Simulation summary

YCoRuSi2 [I-4m2, tetragonal]; r²SCAN; mean atoms-in-molecules (AIM) charge on Y: 1.77 e; mean atoms-in-molecules (AIM) charge on Co: -0.48 e; mean atoms-in-molecules (AIM) charge on Ru: -1.45 e; mean atoms-in-molecules (AIM) charge on Si: 0.08 e
KSiF5 [Imm2]; r²SCAN; mean atoms-in-molecules (AIM) charge on K: 0.93 e; mean atoms-in-molecules (AIM) charge on Si: 3.40 e; mean atoms-in-molecules (AIM) charge on F: -0.87 e
Ca3AgIn [Cmcm]; r²SCAN; mean atoms-in-molecules (AIM) charge on Ca: 1.20 e; mean atoms-in-molecules (AIM) charge on Ag: -1.66 e; mean atoms-in-molecules (AIM) charge on In: -1.95 e
WCrSi4 [P4/mmm, tetragonal]; r²SCAN; mean atoms-in-molecules (AIM) charge on W: 0.08 e; mean atoms-in-molecules (AIM) charge on Cr: 0.41 e; mean atoms-in-molecules (AIM) charge on Si: -0.12 e
U(BH4)4 [Cmcm, orthorhombic]; r2SCAN+rVV10; mean atoms-in-molecules (AIM) charge on U: 2.28 e; mean atoms-in-molecules (AIM) charge on B: 1.79 e; mean atoms-in-molecules (AIM) charge on H: -0.59 e
MnFeCo6 [Amm2]; r²SCAN; mean atoms-in-molecules (AIM) charge on Mn: 0.46 e; mean atoms-in-molecules (AIM) charge on Fe: 0.25 e; mean atoms-in-molecules (AIM) charge on Co: -0.12 e
Ba6Ru3O14 [P3, trigonal]; r²SCAN; mean atoms-in-molecules (AIM) charge on Ba: 1.59 e; mean atoms-in-molecules (AIM) charge on Ru: 1.95 e; mean atoms-in-molecules (AIM) charge on O: -1.10 e
Mg7Ga [I4/mmm, tetragonal]; r²SCAN; mean atoms-in-molecules (AIM) charge on Mg: 0.51 e; mean atoms-in-molecules (AIM) charge on Ga: -3.59 e
Ti2Nb4Al3C3 [C2/c]; r²SCAN; mean atoms-in-molecules (AIM) charge on Ti: 1.43 e; mean atoms-in-molecules (AIM) charge on Nb: 1.07 e; mean atoms-in-molecules (AIM) charge on Al: -0.48 e; mean atoms-in-molecules (AIM) charge on C: -1.90 e
Cs3Sr2Br2Cl5 [I4/mmm, tetragonal]; r2SCAN+rVV10; mean atoms-in-molecules (AIM) charge on Cs: 0.88 e; mean atoms-in-molecules (AIM) charge on Sr: 1.60 e; mean atoms-in-molecules (AIM) charge on Br: -0.83 e; mean atoms-in-molecules (AIM) charge on Cl: -0.83 e
FeNi9Pt2 [P4/mmm, tetragonal]; r²SCAN; mean atoms-in-molecules (AIM) charge on Fe: 0.52 e; mean atoms-in-molecules (AIM) charge on Ni: 0.10 e; mean atoms-in-molecules (AIM) charge on Pt: -0.69 e
W3Mo [Cmmm, orthorhombic]; r²SCAN; mean atoms-in-molecules (AIM) charge on W: -0.04 e; mean atoms-in-molecules (AIM) charge on Mo: 0.11 e